DFT results

r2SCAN+rVV10 gives a surface Al atom (bonded to 3 N and F; 1.9 Å below the adsorbate-free surface's top heavy atom; one of 2 alike) beside reacted SiCl4 (split into Cl3Si (on F) and Cl (on Al)) on AlN(0001) surface with three F atoms per four surface Al atoms (adsorbed at an areal density of 1.00/nm²) (remark: the slab has an unscreened polarization field; other products may be lower) a shortest bond length Al-N of 1.85 Å, a longest bond length Al-N of 1.86 Å and a bond length Al-F of 1.90 Å.